[MACE-MPA-0 (machine-learned potential)] tungsten boride W3B4 (space group Immm): volume = 9.7 Å³ per atom